Computed values

With ωB97M-V/SMD//B3LYP-D4, we obtain for the aqueous reaction Si(NHSiH3)(NH2)2-NH2 + HF2⁻ (Si–N scission, SiN_x cluster model) (associative pathway, 3 additional explicit waters, etchant concentration 1 mol/L) (remark: this method missed its lab check) an electronic energy of the reactant complex relative to the separated reactants of -49.8 kJ/mol, an electronic energy of the first transition state relative to the separated reactants (Si-F forms) of -49.8 kJ/mol, an electronic energy of the intermediate relative to the separated reactants (adduct) of -109.7 kJ/mol, an electronic energy of the second transition state relative to the separated reactants (Si-N breaks) of -76.6 kJ/mol and an electronic energy of the product complex relative to the separated reactants of -100.8 kJ/mol. Calculations on the reaction 1/2 I2(g) → I(surface) on platinum (111) surface, bare before adsorption, with 5.0 × 10¹⁴ I atoms/cm² adsorbed (A = 0.80 nm² per surface cell) with r²SCAN+rVV10 (remark: this method missed its lab check; r2SCAN+rVV10's magnetism here may be an artefact) yield a mean reaction energy (from zero up to this coverage) of -1.88 eV and a mean reaction energy (from 3.7 per nm² up to this coverage) of -1.73 eV. Calculations on orthorhombic Y3In5 (Cmcm) (r2SCAN-optimized geometry with lattice parameters b < a < c) with LAK yield a ballistic conductance per area (across the (001) plane) of 0.340 ×10¹⁵ S/m², a ballistic conductance per area (across the (100) plane) of 0.343 ×10¹⁵ S/m², a ballistic conductance per area (across the (010) plane) of 0.267 ×10¹⁵ S/m², a ballistic conductance per area (across the (110) plane) of 0.301 ×10¹⁵ S/m², a ballistic conductance per area (across the (101) plane) of 0.333 ×10¹⁵ S/m² and a ballistic conductance per area (across the (011) plane) of 0.305 ×10¹⁵ S/m². Calculations on a freestanding (100)-oriented tetragonal Hf0.5Zr0.5O2 (P42/nmc) thin film with a thickness of 6 cation layers (indices defined for lattice constants 3.6, 3.6, 5.2 Å, hafnium and zirconium occupying alternate planes, nothing adsorbed) with r²SCAN+rVV10 (remark: not checked against measurements; the film left that phase as it relaxed, and what it became depends on the search) yield a mean bond length in cation layer 1 (counted from the surface, mean of both faces) of 2.107 Å, a mean bond length in cation layer 2 (counted from the surface, mean of both faces) of 2.132 Å and a mean bond length in cation layer 3 (counted from the surface, mean of both faces) of 2.118 Å. With r²SCAN + T-matrix and Boltzmann transport, we obtain for a W-on-Si substitution in zinc-blende Ge0.5Si0.5 (1×10²⁰ neutral defects per cm³, each with 2 unpaired electrons, host modeled as ordered) (remark: this method missed its lab check; leaves out scattering by the defect's spin or reorientation; the real, disordered material conducts heat much less well) a mean phonon-defect scattering rate (0.5 THz) of 0.063 ns⁻¹, a mean phonon-defect scattering rate (1 THz) of 1.4 ns⁻¹, a mean phonon-defect scattering rate (1.5 THz) of 17 ns⁻¹, a mean phonon-defect scattering rate (2 THz) of 270 ns⁻¹, a mean phonon-defect scattering rate (3 THz) of 110 ns⁻¹ and a mean phonon-defect scattering rate (4 THz) of 74 ns⁻¹. Calculations on R3m InGaZnO4 with Si substituted for 6.25% of the In atoms (7.7×10²⁰ cm⁻³) (layered Ga/Zn ordering, periodically repeated neutral impurities, r2SCAN lattice of the pure host crystal, spin-orbit coupling not included) with TASK on r²SCAN geometries (remark: the same calculation in HSE06 missed its lab check) yield a computed change in the band gap on doping (between the host-like band edges) of -0.107 eV. With r²SCAN, we obtain for N-vacancy defect near the interface between Si2N2O and Si(001) (0.2 Å into the Si from interface 1, total charge +1, reaction: the N vacancy + H2 → 2 H on its cations) (remark: one path at one site in one model; only H's modes are counted; not checked against measurements) a zero-point correction to the forward barrier (with hydrogen) of -0.081 eV, a zero-point correction to the forward barrier (with deuterium) of -0.058 eV, a zero-point correction to the reverse barrier (with hydrogen) of -0.090 eV, a zero-point correction to the reverse barrier (with deuterium) of -0.064 eV, a zero-point correction to the reaction energy (with hydrogen) of 0.009 eV and a zero-point correction to the reaction energy (with deuterium) of 0.006 eV. Calculations on the gas-phase reaction SiMe3(NCO) → SiMe3 + NCO with CCSD(T)//PBE0-D3(BJ) (remark: not checked against measurements) yield a bond dissociation enthalpy at 298 K of 518.4 kJ/mol. With PBEsol, we obtain for a random distribution of nitrogen vacancies in cubic TaN (Fm-3m) (defect-to-lattice-site ratio 2.9:100, corresponding to 6% of the nitrogen positions) (remark: the perfect host distorts too) a density of 15.5 g/cm³ and a volume change from the perfect crystal with as many sites (uncertain by 0.5 points or more) of -0.7 %. With rev-vdW-DF2, we obtain for GeH4 on clean Rh(111) (coverage 1.01 per nm², reacted: split into GeH (on Rh) and 3 × H (on Rh), 3 Ge-H bonds opened) a shortest bond from adsorbate Ge to surface Rh of 2.39 Å. With LDA, we obtain for perovskite SrTiO3 with 1 Bi for Sr and 1 Li for Sr in 8 formula units (lowest arrangement found, stress-free, space group Pmm2, pseudocubic axes a ≤ b ≤ c, single domain at 0 K and fixed strain) (remark: the same calculation in r2SCAN+rVV10 missed its lab check; the cell is polar, so this may be a frozen ferroelectric's response; its symmetry isn't settled; omits the quantum motion that keeps real SrTiO3 non-polar) a lower bound on the mean static permittivity of 110, a lower bound on the static permittivity along a of 170, a static permittivity along b of 114 and a static permittivity along c of 57.8. Calculations on an O atom (neighbours Zn at 1.82 Å (which has 3 O), Zn at 1.86 Å (4 O), Zn at 1.97 Å (4 O); 3.28 Å from the defect) at an O vacancy (charge 0; the missing O was bonded to 2 Ga and 2 Zn; nearest metals Ga at 1.4 Å, Ga at 1.6 Å, Zn at 2.3 Å, Zn at 2.8 Å and Zn at 2.9 Å) in a-GaZnO (Ga:Zn = 1:1) with r²SCAN (remark: such values missed their lab check; a learned potential made the glass; the sign means little, as η is near 1) yield a quadrupole coupling C_Q of ¹⁷O of 3.99 MHz and a field-gradient asymmetry η of 0.86. With r²SCAN, we obtain for a Zn atom (with a share of the trapped electrons; neighbours O at 1.94, 1.98 and 2.02 Å; nearest metal In at 2.80 Å; 2.51 Å from the defect) at interstitial H (charge -1; as a hydroxyl; nearest metals In at 2.3 Å, Zn at 2.4 Å, In at 2.5 Å, Zn at 2.5 Å and In at 2.7 Å) in amorphous oxide with a metal composition of In:Ga:Zn = 4:1:1 (remark: such values missed their lab check; a learned potential made the glass; it may ionize in a larger cell; metals trap two of the electrons, and in HSE06 such forms are almost never as stable as charge +1) a quadrupole coupling C_Q of ⁶⁷Zn of 19.2 MHz and a field-gradient asymmetry η of 0.12. Calculations on an F atom (in C4F6, which has no bond to the surface; bonded to C; F-C 1.30 Å; one of 2 alike) of reacted octafluorocyclobutane (split into C4F6 (with no bond to the surface) and 2 × F (on Si)) on bare Pnma-NiSi(010) (shortest cell edge along b) (adsorption density 0.89 nm⁻²) with RPBE ΔSCF on r²SCAN+rVV10 geometries (remark: not checked against measurements; the thin slab distorts; the surface is metastable, as it has a lower form; other products may be lower; a charge-transfer final state, so the main line may lie higher) yield a core-level F 1s binding-energy shift (relative to F bonded to C in gaseous C4F8, after adding the adsorbate-free surface's work function) of -1.69 eV. With HSE06 ΔSCF on r²SCAN+rVV10 geometries, we obtain for an O atom (in O4Ru; bonded to Ru, and to Si of the surface) of reacted RuO4 (turned into CH3O4Ru (with CH3 from the slab, on Si)) on amorphous SiO2 with 2.1 OSiMe3 and 2.1 OH per nm² (coverage 0.69 per nm²) (remark: its lab check passed, but had no case like this; one small patch, and a learned potential made the glass; the surface is metastable, as it has a lower form; other products may be lower) a core-level O 1s binding energy (from the vacuum level of the adsorbate-free surface, calibrated to one measured line) of 536.41 eV and a core-level O 1s binding-energy shift (relative to the substrate's own line) of -1.13 eV. Calculations on an ordered monolayer of the sulfonic acid C4H10O3S (R-SO3H → RSO3* + H*, R = butyl, H* on a surface anion) on clean alpha-Al2O3 (0001) with rev-vdW-DF2 (remark: not checked against measurements; a small difference, which magnifies errors) yield a reaction energy per added molecule (on going from 2.56 to 3.41 per nm², negative if favourable) of -3.1 eV and a reaction energy per added molecule (on going from 3.41 to 5.11 per nm², negative if favourable) of -1.6 eV.